Computed values

crystal, case, theory, remark, log10 of the reverse rate constant in s⁻¹ (250 °C), "log10 of the forward rate per site in s⁻¹, ignoring the reverse reaction (250 °C)"
Co(0001) (clean surface), "reaction [C5H7O2]* + HfCl4 → Cl* + [C5H7O2]HfCl3* at a full inhibitor layer of acetylacetone (enol) (bound by Hacac → C5H7O2* + ½ H2; 2.7 per nm²), at a gas pressure of 10 Pa, in a 1.47 nm² simulation cell", transition-state theory on optB88-vdW//r2SCAN+rVV10, "not checked against measurements; from a constrained structure, not a true saddle; with estimated vibrations", 10.3, 4.1